At the DFT (LDA) level, Ca4SiI3Br [P-43m] (remark: doubtful: the cell and its end members may not have kept one structure) shows an energy of mixing from Ca4SiBr4 and Ca4SiI4 in the P-43m structure of -6.961 meV/atom.